First-principles data

one-shot HSE06 on r²SCAN+rVV10 orbitals and geometries predicts that a free-standing (100) slab of polar orthorhombic (Pca21) ZrO2 with 6 cation layers (polarization axis c, +3% applied biaxial strain, adsorbate-free) (remark: not checked against measurements; it may have no barrier to the lower form; only metastable; the k-mesh can miss a band edge) has an ionization energy of the surface with the higher vacuum level of 8.10 eV, an ionisation energy I measured to the lower of the slab's two vacuum levels of 7.95 eV, an electron affinity of the surface with the higher vacuum level of 2.95 eV, a χ (surface with lower E_vac) of 2.80 eV and a calculated energy band gap (counting any surface states) of 5.15 eV.

r²SCAN+rVV10 predicts that a free-standing (001) film of 8 cation layers cut from monoclinic (P21/c) HfO2 (with 2 × (O replaced by 2 F) on each face per 26 Å² cell) (remark: the same calculation in HSE06 missed its lab check; the k-mesh can miss a band edge) has an ionisation energy from the bulk band edge (mean of both faces) of 9.48 eV.

r²SCAN+rVV10 gives a Pbcn Hf0.5Zr0.5O2 (110) slab in vacuum (2 cation layers) (indexed with a = 5.0 Å, b = 5.7 Å, c = 5.2 Å, alternating Hf/Zr layers, no adsorbates) (remark: not checked against measurements; the film left that phase as it relaxed, and what it became depends on the search; the k-mesh can miss a band edge) an ionisation energy (mean of both faces) of 6.62 eV, an E_ea averaged over the two sides of 2.01 eV and a calculated energy band gap (counting any surface states) of 4.60 eV.